First-principles data

MACE-MPA-0 (machine-learned potential) run on AgAlGeO4 (C2) finished: bulk modulus = 61 GPa
vdW-DF3-opt1 run on Ba2HgMoO6 (Fm-3m) (remark: without LO-TO splitting) finished: highest zone-center phonon frequency = 795 cm-1
vdW-DF2 run on Pt5SSe8Te (P3m1), +2.25% biaxial strain in the (0001) plane, other dimensions held finished: density of states within about 0.4 eV of the Fermi level = 0.281 states/eV per atom
PBEsol run on lanthanum oxide La3O8 (P-62m) finished: formation energy = -1.48 eV/atom